HSE06 ΔSCF on r2SCAN+rVV10 geometries predicts that an N atom (bonded to 2 C and Hf, and to Si of the surface; one of 3 alike) of intact adsorbed Hf(NMe2)4 on pristine β-Si3N4(0001) (surface coverage 0.67 nm⁻²) (remark: its lab check passed, but had no case like this; the surface is metastable, as it has a lower form; partly dissociated, with a bond stretched by over 18%) has a core-level N 1s binding energy (from the vacuum level of the adsorbate-free surface, calibrated to one measured line) of 404.71 eV and a core-level N 1s binding-energy shift (relative to the substrate's own line) of 2.05 eV.

RPBE ΔSCF on r2SCAN+rVV10 geometries gives an N atom (in C5H15N2Si; bonded to 2 C and Si) of reacted SiMe2(NMe2)2 (split into C5H15N2Si (on Mo) and CH3 (on Mo)) on Mo(110) (clean surface) (surface coverage 0.89 nm⁻²) (remark: its lab check passed, but had no case like this; other products may be lower; the hole is probably overscreened in this small cell) a core-level N 1s binding energy (from the Fermi level, calibrated to one measured line) of 398.49 eV.

HSE06 ΔSCF on r2SCAN+rVV10 geometries gives an N atom (in H6NSi2; bonded to 2 Si, and to Hf of the surface) of reacted trisilylamine (split into SiH3 (on O) and H6NSi2 (on Hf)) on bare monoclinic HfO2(-111) (coverage 0.76 per nm²) (remark: its lab check passed, but had no case like this; other products may be lower) a core-level N 1s binding energy (from the vacuum level of the adsorbate-free surface, calibrated to one measured line) of 401.96 eV.

HSE06 ΔSCF on r2SCAN+rVV10 geometries predicts that an N atom (in C6H20GeHfN3O3; bonded to 2 C and Hf; one of 3 alike) of the adsorbed product of the step Ge-O-H* + Hf(NMe2)4 → Ge-O-Hf(NMe2)3* + HNMe2 (earlier: GeCl4 binds at O-H and loses Cl as HCl, then H2O replaces the grafted group's Cl with OH, releasing HCl (three times)) on (101) face of alpha-cristobalite SiO2 carrying 4.9 hydroxyls per square nanometre as single silanols (surface coverage 0.61 nm⁻²) (remark: its lab check passed, but had no case like this; the product may have lower forms) has a core-level N 1s binding energy (from the vacuum level of the adsorbate-free surface, calibrated to one measured line) of 402.96 eV.

PBEsol ΔSCF on r2SCAN+rVV10 geometries gives an N atom (bonded to 2 C and Si) of intact adsorbed SiH3(NiPr2) on (0001) face of ruthenium with 25% of its hcp hollows filled by oxygen in a 2×2 superstructure (surface coverage 0.99 nm⁻²) (remark: its lab check passed, but had no case like this; at best metastable, as a reacted form is lower; the hole is probably overscreened in this small cell) a core-level N 1s binding energy (from the Fermi level, calibrated to one measured line) of 398.14 eV.

r2SCAN ΔSCF on r2SCAN+rVV10 geometries gives an N atom (bonded to 2 H and N; donating an H bond to O) of intact adsorbed N2H4 on p(2×2)-O/Ir(111) (0.25 ML, fcc hollow) (surface coverage 0.98 nm⁻²) a core-level N 1s binding energy (from the Fermi level, calibrated to one measured line) of 399.32 eV.

PBEsol ΔSCF on r2SCAN geometries predicts that an N atom (bonded to 5 Ti at 2.02 to 2.13 Å; 2.7 Å from the defect's centre; 2.3 Å into the electrode from the electrode's outer plane) at Si on Ti's site (0.4 Å outside the electrode's outer plane) in a stack of O-enriched TiN(001)/monoclinic HfO2(010)/TiN(001) heterostructure (O excess of 3.7 nm⁻²) (remark: atoms' shifts narrowly missed their lab check; one small model of the interface) has a core-level N 1s binding energy (from the Fermi level, calibrated to one measured line) of 396.87 eV, a core-level N 1s binding-energy shift (relative to the mean line inside the electrode without the defect) of -0.50 eV, an initial-state part of the N 1s shift (relative to the mean line inside the electrode without the defect) of -0.48 eV and a final-state (screening) part of the N 1s shift (relative to the mean line inside the electrode without the defect) of -0.02 eV.

r2SCAN ΔSCF on r2SCAN+rVV10 geometries predicts that an N atom (in C6H18N3Si; bonded to 2 C and Si) of reacted SiH(NMe2)3 (split into C6H18N3Si (on Al and Ni) and H (on Ni)) on clean NiAl(110) (surface coverage 1.08 nm⁻²) (remark: its lab check passed, but had no case like this; other products may be lower; the hole is probably overscreened in this small cell) has a core-level N 1s binding energy (from the Fermi level, calibrated to one measured line) of 398.83 eV.

RPBE ΔSCF on r2SCAN+rVV10 geometries gives an N atom (bonded to 2 H and C, and to Cu of the surface) of intact adsorbed BuNH2 on bare Cu(111) (coverage 1.14 per nm²) (remark: its lab check passed, but had no case like this) a core-level N 1s binding energy (from the Fermi level, calibrated to one measured line) of 399.78 eV.

r2SCAN ΔSCF on r2SCAN+rVV10 geometries gives an N atom (bonded to 2 C and Hf) of intact adsorbed Hf(NMe2)4 on bare a-InGaZnO4 (surface coverage 0.86 nm⁻²) (remark: its lab check passed, but had no case like this; one small patch, and a learned potential made the glass; partly dissociated, with a bond stretched by over 18%) a core-level N 1s binding energy (from the vacuum level of the adsorbate-free surface, calibrated to one measured line) of 403.63 eV.

r2SCAN ΔSCF on r2SCAN+rVV10 geometries predicts that a surface N atom (bonded to 2 H and Al, and to Hf of the adsorbate; 0.1 Å above the adsorbate-free surface's top heavy atom; one of 2 alike) beside intact adsorbed HfCl4 on AlN(10-10) surface with every topmost Al capped by one NH2 and every topmost N by one H (surface coverage 1.08 nm⁻²) (remark: its lab check passed, but had no case like this) has a core-level N 1s binding energy (from the vacuum level of the adsorbate-free surface, calibrated to one measured line) of 402.66 eV, a core-level N 1s binding-energy shift (relative to the substrate's own line) of 1.80 eV, an initial-state part of the N 1s shift (relative to the substrate's own line) of 0.90 eV and a final-state (screening) part of the N 1s shift (relative to the substrate's own line) of 0.90 eV.